Formula & Symmetry & System & Method & Remark & Result \\
\hline
Mg₃RhCu₂ & P3̄m1 & (101̄0) surface, 11.4 Å thick film & r2SCAN & doubtful & DOS near EF (about ±0.2 eV) 0.358 states/eV per atom \\
TiVMoCo & P4mm & (110) surface, 6.4 Å thick film & HSE06 & - & DOS near EF (about ±0.2 eV) 0.719 states/eV per atom \\
cubic V₄GaS₈ & - & (001) surface, 14.3 Å thick film & PBEsol & - & DOS near EF (about ±0.2 eV) 0.607 states/eV per atom \\
Zr₅In & Cmmm & (010) surface, 13.6 Å thick film & r2SCAN+D3(BJ) & - & DOS near EF (about ±0.2 eV) 1.399 states/eV per atom \\
Sr2AgGa & P4/mmm & (110) surface, 8.1 Å film & HSE06 & doubtful & DOS near EF (about ±0.2 eV) 0.599 states/eV per atom \\
NbNi8 & - & (100) film, about 11 Å thick ({110} on the underlying cubic axes) & PBEsol & - & DOS near EF (about ±0.2 eV) 1.435 states/eV per atom; near-EF spin polarization -49.01 %; maximum local spin moment 0.612 Bohr magnetons \\
Ag₂Zn₃Ga₂ & C2/m & (001) surface, 6.5 Å thick film & HSE06 & - & DOS near EF (about ±0.2 eV) 0.266 states/eV per atom \\
Ti₅Rh₄Pd & P4/mmm & - & PBEsol & - & DOS near EF (about ±0.2 eV) 1.233 states/eV per atom; GH 51.56 GPa; E_Hill 142.4 GPa; elastic modulus C11 273.1 GPa; elastic modulus C12 139.7 GPa; elastic modulus C13 177.7 GPa \\
MgScGa & Pnma & (001) surface, 16.6 Å thick film & LDA & - & DOS near EF (about ±0.2 eV) 0.749 states/eV per atom \\
CoCuSn4 & R-3m & (11-20) surface, 8.8 Å film & PBEsol & doubtful & DOS near EF (about ±0.2 eV) 0.417 states/eV per atom \\
V4MoPt5 & P4/mmm & - & AM05 & - & DOS near EF (about ±0.2 eV) 0.745 states/eV per atom \\
Nb₅Ru₃ & P4/mmm & (110) surface, 6.7 Å thick film & PBEsol & - & DOS near EF (about ±0.2 eV) 1.004 states/eV per atom \\
Rh₅Zn₄Si & P4/mmm & (101) surface, 8.7 Å thick film & r2SCAN+D3(BJ) & - & DOS near EF (about ±0.2 eV) 0.564 states/eV per atom \\
LaCuIrGe₂ & I4̄m2 & - & r2SCAN & - & DOS near EF (about ±0.2 eV) 0.633 states/eV per atom \\
Sr2PdAg & P4/mmm & (110) surface, 10.6 Å film & HSE06 & doubtful & DOS near EF (about ±0.2 eV) 0.440 states/eV per atom \\
Sr₃Au₂Ga₄ & C2/m & (010) surface, 6.7 Å thick film & PBEsol & - & DOS near EF (about ±0.2 eV) 0.750 states/eV per atom \\